Calculated properties

Q: What does LAK on r2SCAN geometries give for a Ga atom (bonded to 5 O; 3.68 Å from the defect) at an O vacancy (charge 0; the missing O was bonded to 2 In and 1 Ga; nearest metals In at 1.5 Å, In at 1.8 Å, Ga at 2.2 Å, In at 3.6 Å and Ga at 3.7 Å) in In-Ga-Zn oxide (amorphous, 3:2:1 metal atomic ratio) (remark: such values missed their lab check; a learned potential made the glass; the structure isn't a minimum in HSE06)?
A: The nuclear quadrupole coupling constant C_Q of ⁷¹Ga is 17.8 MHz.

Task: estimate the LAK on r2SCAN geometries result for a Ga atom (bonded to 5 O at 1.91 to 2.00 Å) in amorphous In-Ga-O with In:Ga = 1:2 (defect-free, quenched sample 6) (remark: such values missed their lab check; a learned potential made the glass).
Answer: nuclear quadrupole coupling constant C_Q of ⁷¹Ga -16.5 MHz

Q: What does LAK on r2SCAN geometries give for a Ga atom (bonded to 4 O at 1.82 to 1.89 Å) (the 4th highest in coupling of 5 such) in amorphous In-Ga-O with In:Ga = 1:5 (defect-free, quenched sample 6) (remark: such values missed their lab check; a learned potential made the glass)?
A: The nuclear quadrupole coupling constant C_Q of ⁷¹Ga is -15.2 MHz.

Q: What does LAK on r2SCAN geometries give for a Ga atom (bonded to 4 O; 2.64 Å from the defect) at interstitial H (charge +1; as a hydroxyl; nearest metals Zn at 2.2 Å, Ga at 2.3 Å, Zn at 2.4 Å, Zn at 2.6 Å and Ga at 2.6 Å) in amorphous Ga-Zn-O with Ga:Zn = 1:1 (remark: such values missed their lab check; a learned potential made the glass; the sign means little, as η is near 1)?
A: The nuclear quadrupole coupling constant C_Q of ⁷¹Ga is 13.2 MHz.

Q: What does LAK on r2SCAN geometries give for a Ga atom (bonded to 4 O; 2.90 Å from the defect) at interstitial H (charge -1; as a hydroxyl; nearest metals In at 2.6 Å, In at 2.6 Å, Ga at 2.8 Å, Ga at 2.9 Å and In at 2.9 Å) in amorphous In-Ga oxide (In:Ga = 2:1) (remark: such values missed their lab check; a learned potential made the glass; it may ionize in a larger cell; metals trap two of the electrons, and in HSE06 such forms are almost never as stable as charge +1; includes a lasting rearrangement of the glass)?
A: The nuclear quadrupole coupling constant C_Q of ⁷¹Ga is 26.2 MHz.

Q: What does HSE06 on r2SCAN geometries give for a Ga atom (bonded to 4 O; 3.93 Å from the defect) at interstitial H (charge -1; as a hydroxyl; nearest metals Zn at 2.3 Å, Ga at 2.4 Å, Ga at 2.5 Å, Zn at 2.6 Å and Ga at 3.3 Å) in amorphous Ga-Zn-O with Ga:Zn = 2:1 (remark: such values missed their lab check; a learned potential made the glass; it may ionize in a larger cell; metals trap two of the electrons)?
A: The nuclear quadrupole coupling constant C_Q of ⁷¹Ga is -15.2 MHz.

Task: estimate the HSE06 on r2SCAN geometries result for a Ga atom (bonded to 4 O; 3.41 Å from the defect) at an O vacancy (charge 0; the missing O was bonded to 1 Ga and 2 Zn; nearest metals Zn at 1.3 Å, Ga at 1.6 Å, Zn at 2.2 Å, Zn at 3.4 Å and Ga at 3.4 Å) in amorphous Ga-Zn-O with Ga:Zn = 1:2 (remark: such values missed their lab check; a learned potential made the glass).
Answer: nuclear quadrupole coupling constant C_Q of ⁷¹Ga -11.2 MHz

Q: What does HSE06 on r2SCAN geometries give for a Ga atom (bonded to 4 O; 3.05 Å from the defect) at interstitial H (charge -1; as a hydroxyl; nearest metals Zn at 2.3 Å, Ga at 2.3 Å, Ga at 2.4 Å, Ga at 2.7 Å and Ga at 3.0 Å) in amorphous Ga-Zn-O with Ga:Zn = 5:1 (remark: such values missed their lab check; a learned potential made the glass; metals trap two of the electrons; includes a lasting rearrangement of the glass)?
A: The nuclear quadrupole coupling constant C_Q of ⁷¹Ga is -18.5 MHz.

Q: What does r²SCAN give for a Ga atom (bonded to 4 O; 3.77 Å from the defect) at interstitial H (charge -1; as a hydroxyl; nearest metals Ga at 2.4 Å, Ga at 2.4 Å, Ga at 2.5 Å, Ga at 3.0 Å and Ga at 3.2 Å) in non-crystalline Ga2O3 (remark: such values missed their lab check; a learned potential made the glass; metals trap two of the electrons; the sign means little, as η is near 1)?
A: The nuclear quadrupole coupling constant C_Q of ⁷¹Ga is -9.4 MHz and the ηQ is 0.99.

Q: What does r2SCAN with semicore states give for a Ga atom (bonded to 5 O at 1.88 to 2.09 Å) in In-Ga-Zn oxide (amorphous, 1:4:1 metal atomic ratio) (defect-free, quenched sample 7) (remark: such values missed their lab check; a learned potential made the glass)?
A: The nuclear quadrupole coupling constant C_Q of ⁷¹Ga is -25.9 MHz.

Q: What does HSE06 on r2SCAN geometries give for a Ga atom (bonded to 4 O; 3.51 Å from the defect) at an O vacancy with one H 2.4 Å away (charge -1; as H on metal; the missing O was bonded to 1 In and 2 Ga; the metals nearest to the vacant site are Ga at 1.3 Å, In at 1.9 Å, Ga at 2.2 Å, Ga at 3.6 Å and In at 3.6 Å) in amorphous In-Ga-O with In:Ga = 1:1 (remark: such values missed their lab check; a learned potential made the glass; metals trap two of the electrons, and in HSE06 such forms are almost never as stable as charge +1)?
A: The nuclear quadrupole coupling constant C_Q of ⁷¹Ga is 34.1 MHz.

Q: What does HSE06 on r2SCAN geometries give for a Ga atom (bonded to 4 O; 3.88 Å from the defect) at an O vacancy holding one H (charge +1; as H on metal; the missing O was bonded to 2 In and 2 Ga; nearest metals Ga at 1.9 Å, Ga at 2.2 Å, In at 2.4 Å, In at 2.4 Å and Zn at 3.5 Å) in In-Ga-Zn oxide (amorphous, 2:3:1 metal atomic ratio) (remark: such values missed their lab check; a learned potential made the glass)?
A: The nuclear quadrupole coupling constant C_Q of ⁷¹Ga is 15.4 MHz.